Calculated properties

At the HSE06-D3(BJ)//r2SCAN+rVV10 level, the reaction In-O-H* + SiH3(NiPr2) → In-O-SiH3* + HNiPr2 (next cycle's ligand exchange; following O-H* + InMe3 → O-InMe2* + CH4 and then O-InMe2* + H2O → O-InMe(OH)* + CH4 and then O-InMe(OH)* + H2O → O-In(OH)2* + CH4; the grafted In is bonded to one O and one OH of the surface) on hydroxylated α-cristobalite SiO2(101) (single silanols, 4.9 OH/nm²) (1.63 nm² surface cell) (remark: r2SCAN+rVV10 missed its lab check on barriers; a barrierless path may exist; a lower path may exist; the starting surface has a lower form) shows a forward barrier from the adsorbed state of 0.10 eV and a transition-state energy relative to the separated reactants of -0.48 eV.